{"formula": "BiSn4Ga2As", "sg": "Aem2, No. 39", "xc": "r2SCAN", "compression modulus [GPa]": 45}
{"formula": "Pb3F4Br2", "sg": "P-3m1", "xc": "r2SCAN", "compression modulus [GPa]": 23}
{"formula": "AlNaGeSe4", "sg": "I-4, No. 82", "case": "constrained to the AgAlGeSe4 lattice", "xc": "PBEsol", "compression modulus [GPa]": 37}
{"formula": "AuPd3Nb6", "sg": "Amm2, No. 38", "xc": "PET-OMat-S (machine-learned potential)", "compression modulus [GPa]": 171}